First-principles data

| formula | system | method | average distance between the defect C atom and 3 neighboring Mo atoms [Å] | total magnetic moment (spin contribution) [μB] |
|---|---|---|---|---|
| 2H-molybdenum disulfide | vacancy–carbon complex (V$_{S}$–C$_{S}$), 2H structure, cell fixed at measured values, net charge -2, local symmetry C_3v | r2SCAN | 1.967 | 2 |